Computed values

- Cu2HgSiSe2S2 in Fmm2: GW (G0W0 from r2SCAN) calculated smallest valence-to-conduction band separation at the same k-point 1.22 eV, calculated electronic band gap Eg with SOC included 1.22 eV, calculated direct band gap with SOC 1.22 eV
- Cs3AuIBr in P21/m, 197Au Mössbauer spectrum: r2SCAN+rVV10 electric quadrupole splitting at the gold nucleus 2.81 mm/s, EFG Vzz (Au) 23.1 ×10²¹ V/m², EFG asymmetry parameter η at the Au site 0.97
- W2MoSe6 in P-6m2: r2SCAN + spin-orbit coupling valence-band spin-splitting energy 520 meV
- Y5PtGa2 in Pbam, no. 55: DFT-r2SCAN EFG Vzz (Pt) 24.2 ×10²¹ V/m², EFG asymmetry parameter η at the Pt site 0.75
- Y6MoSb2 in P-62m, no. 189: r2SCAN+rVV10 universal anisotropy index (5G_V/GR + KV/KR − 6) 0.37
- Ti2Fe3Ge in R-3m, no. 166: r2SCAN + spin-orbit coupling magnetocrystalline anisotropy energy per unit volume -0.40 MJ/m³, magnetic anisotropy energy (MAE) -0.067 meV per magnetic atom
- La2YCo2 in C2/c, no. 15: DFT-r2SCAN mean spins by Hirshfeld partitioning (Co) 0.76 μB
- Y2Ni15Ir2 in R-3m, no. 166: r2SCAN + spin-orbit coupling magnetocrystalline anisotropy energy per unit volume -4.51 MJ/m³, magnetic anisotropy energy (MAE) -0.40 meV per magnetic atom
- Fe on α-Ga2O3(0001): r2SCAN with HSE06 band edges (remark: this method failed its lab check) Schottky barrier to the conduction band 0.90 eV
- Na3RhCl6 in P-31c, electrons: r2SCAN + spin-orbit coupling (remark: The electrons are so heavy that they may hop rather than move in bands, which the calculation assumes) Seebeck coefficient at room temperature and a carrier concentration of 1e+21 cm⁻³ -131 μV/K
- AuAsO3 in C2/m, no. 12: GW (G0W0 from HSE06) calculated smallest valence-to-conduction band separation at the same k-point 1.26 eV
- Nb2IrPd2 in Immm, no. 71, 193Ir Mössbauer spectroscopy: DFT-r2SCAN electric quadrupole splitting at the iridium nucleus 1.62 mm/s, EFG Vzz (Ir) 9.22 ×10²¹ V/m², EFG asymmetry parameter η at the Ir site 0.94
- La3YO6 in R-3, no. 148, vanadium at the yttrium position, Wyckoff site 3a, x = 0, y = 0, z = 0: r2SCAN with HSE06 band edges photoluminescence linewidth at room temperature for recombination of a conduction-band electron with the defect in charge state +2 0.63 eV
- Ag2HgBr3Cl in Cm, no. 8: r2SCAN+rVV10 EFG Vzz (Hg) -26.9 ×10²¹ V/m², EFG asymmetry parameter η at the Hg site 0.13, abs(CQ) for Hg 252 MHz, highest ν_NQR(Hg) 126 MHz
- Ni2Pt in C2/m, no. 12: r2SCAN + spin-orbit coupling m_orb(Pt) for M ∥ [0.02 0 1] 0.081 Bohr magnetons, m_orb(Pt) for M ∥ [1 0 0.47] 0.080 Bohr magnetons
- Y2CoNi3P4 in P-4m2, no. 115: r2SCAN + spin-orbit coupling magnetocrystalline anisotropy energy per unit volume 0.14 MJ/m³, magnetic anisotropy energy (MAE) 0.12 meV per magnetic atom
- ScIr3B4 in P63/m, no. 176: DFT-r2SCAN EFG Vzz (Ir) 16.1 ×10²¹ V/m², EFG asymmetry parameter η at the Ir site 0.67, abs(CQ) for Ir 318 MHz, highest ν_NQR(Ir) 171 MHz
- Cs8Au3Br4 in C2/m, no. 12: r2SCAN+rVV10 shifted to the HSE06 gap refractive index at 26° from [001] at a wavelength of 589 nm 1.74, refractive index at 589 nm in a direction 18° from the a axis 1.89
- o-phosphorus pentoxide, at 300 kelvin: DFT-r2SCAN lattice thermal conductivity κL of an individual 100 nm crystallite along the a axis 5.5 W/mK, b-axis κph within one 100 nm crystallite 3.7 W/mK, phonon thermal conductivity in the c direction inside one 100 nm grain 2.5 W/mK
- NiIr4 in I4/m, no. 87: DFT-r2SCAN EFG Vzz (Ir) -4.42 ×10²¹ V/m², EFG asymmetry parameter η at the Ir site 0.95
- Ra2Au in Pnnm, 197Au Mössbauer spectrum: DFT-r2SCAN electric quadrupole splitting at the gold nucleus -0.18 mm/s, EFG Vzz (Au) -1.70 ×10²¹ V/m², EFG asymmetry parameter η at the Au site 0.26
- LaCo5 in Cmmm: DFT-r2SCAN net spin moment 1.31 μ_B/atom; vs measured: LaCo5 (CaCu5 type, P6/mmm): saturation moment per atom 1.18 μB (4.2 K)
- CaAg2V4O12 in P4/nbm, no. 125, p-type transport: r2SCAN + spin-orbit coupling (remark: The holes are so heavy that they may hop rather than move in bands, which the calculation assumes) largest ratio of power factor to scattering time at room temperature 5.0 ×10¹⁰ W/(m K² s), largest ratio of power factor to scattering time at 600 K 6.2 ×10¹⁰ W/(m K² s), largest ratio of power factor to scattering time at 900 K 5.9 ×10¹⁰ W/(m K² s)
- C24H16Au2N8Pt in P-1, no. 2: r2SCAN+rVV10 EFG Vzz (Au) -90.2 ×10²¹ V/m², EFG asymmetry parameter η at the Au site 0.09, abs(CQ) for Au 1192 MHz, highest ν_NQR(Au) 597 MHz